First-principles data

compound, system, functional, remark, result
fully H-covered Ge(111) (one terminal H per top Ge), "surface Ge atom (bonded to 3 Ge, and to Si of the adsorbate; 0.1 Å above the adsorbate-free surface's top heavy atom) beside the adsorbed product of the step Ge-H* + SiMe3(NMe2) → Ge-SiMe3* + HNMe2, areal coverage of 0.80 per square nanometer", r2SCAN on r2SCAN+rVV10 geometries, the product may have lower forms, "Bader charge of Ge (ground state) -0.18 e; Bader charge of Ge (with the core hole, counting its charge) -0.61 e"
an extra Ge atom in amorphous Ti35Al15N50, "relaxed from the largest voids, mean over sites", DFT (r2SCAN), a learned potential made the glass, Bader charge of Ge (at the easiest hop's saddle) -0.62 e; Bader volume of Ge (at the easiest hop's saddle) 21.6 Å³; magnetic moment of Ge (at the easiest hop's saddle) 0 μB; distance from Ge to its nearest atom (at the easiest hop's saddle) 2.13 Å